DFT results

r²SCAN predicts that NiTbBC in P4/nmm has a small-sphere absorption in water over the 400–700 nm range of 17 μm²/μm³ and a small-sphere absorption in water over the 700–1350 nm range of 6.1 μm²/μm³.

r²SCAN predicts that Zn2RhSc3 in Cmmm has a small-sphere absorption in water over the 400–700 nm range of 20 μm²/μm³ and a small-sphere absorption in water over the 700–1350 nm range of 7.8 μm²/μm³.

r²SCAN predicts that Ga3IrY3Ge2 in P-62m has a small-sphere absorption in water over the 400–700 nm range of 9.1 μm²/μm³ and a small-sphere absorption in water over the 700–1350 nm range of 2.3 μm²/μm³.

r²SCAN predicts that Sc5Rh4Au in P4/mmm has a small-sphere absorption in water over the 400–700 nm range of 24 μm²/μm³ and a small-sphere absorption in water over the 700–1350 nm range of 5.3 μm²/μm³.

r²SCAN predicts that Pd8AuZn2 in C2/m has a small-sphere absorption in water over the 400–700 nm range of 19 μm²/μm³ and a small-sphere absorption in water over the 700–1350 nm range of 4.0 μm²/μm³.

r²SCAN gives InPtIrZr in I-4m2 a small-sphere absorption in water over the 400–700 nm range of 10 μm²/μm³ and a small-sphere absorption in water over the 700–1350 nm range of 3.3 μm²/μm³.

r²SCAN gives Eu2AuGe3 in Fmmm a small-sphere absorption in water over the 400–700 nm range of 14 μm²/μm³ and a small-sphere absorption in water over the 700–1350 nm range of 6.6 μm²/μm³.

r²SCAN gives Al2Ni4Sr3 in C2/m a small-sphere absorption in water over the 400–700 nm range of 25 μm²/μm³ and a small-sphere absorption in water over the 700–1350 nm range of 6.2 μm²/μm³.

r²SCAN predicts that Al4Pt4Y3 in Immm has a small-sphere absorption in water over the 400–700 nm range of 20 μm²/μm³ and a small-sphere absorption in water over the 700–1350 nm range of 5.0 μm²/μm³.

r²SCAN predicts that W6V5Ta in Immm has a small-sphere absorption in water over the 400–700 nm range of 11 μm²/μm³ and a small-sphere absorption in water over the 700–1350 nm range of 4.8 μm²/μm³.

r²SCAN gives filled skutterudite Co4LaP12 a small-sphere absorption in water over the 400–700 nm range of 5.4 μm²/μm³ and a small-sphere absorption in water over the 700–1350 nm range of 7.4 μm²/μm³.

r²SCAN gives RhRu3Y2 in R-3m a small-sphere absorption in water over the 400–700 nm range of 11 μm²/μm³ and a small-sphere absorption in water over the 700–1350 nm range of 2.4 μm²/μm³.